Calculated properties

- Rh₃Te₄ (C2/m): PBEsol shortest distance between two atoms 2.606 Å
- CrI₃, 2D form: r2SCAN ionization potential 6.18 eV